{"compound": "Co2MnFe2TiO8", "space_group": "C2/m, no. 12", "method": "r²SCAN+U", "volume [Å3/atom]": 11.0}
{"compound": "NiMn2Cl6", "space_group": "P-1, no. 2", "method": "PBE", "calculated E_g [eV]": 0.55}
{"compound": "Rb2O", "space_group": "Pnma", "measured": "Rb2O (cubic, Fm-3m): density = 4 g/cm³ (298 K), cohesive energy = 2.569 eV per atom (0 K)", "method": "r2SCAN", "D_calc [g/cm^3]": 4.35, "cohesive energy of the solid [eV per atom]": 2.49}
{"compound": "AgZnVO4", "space_group": "Pc", "method": "PBEsol", "average sound velocity v_m [km s⁻¹]": 1.91, "maximum speed of sound in any direction [km s⁻¹]": 4.59, "lowest elastic wave velocity along any direction [km s⁻¹]": 1.33, "polycrystalline specific acoustic impedance ρv_L [MRayl]": 17.4, "amorphous limit of the lattice thermal conductivity at 300 K from the Cahill model [W/(m·K)]": 0.63}
{"compound": "La2MgTiAl2", "space_group": "C2/m, no. 12", "method": "r2SCAN", "magnetic moment [μB per atom]": 0.00}
{"compound": "Ca2FePt7P3", "space_group": "I-4m2, no. 119", "method": "r2SCAN", "D_calc [g/cm^3]": 12.23, "formation energy with respect to competing phases [meV per atom]": -4, "cohesive energy of the solid [eV per atom]": 5.40, "Fermi-level density of states [per eV per atom]": 0.38}
{"compound": "Mn2Fe2NiIr3", "space_group": "P4mm", "method": "r2SCAN", "volume [Å3/atom]": 13.3}
{"compound": "LaRhB", "space_group": "P213, no. 198", "method": "r2SCAN", "magnetic moment [μB per atom]": 0.00}